Simulation summary

When TeSe (P2) is calculated with LDA (remark: doubtful: it includes the strain energy of another functional's geometry), the alloy formation energy referenced to the P3121 phases of tellurium and selenium is 9.252 meV/atom.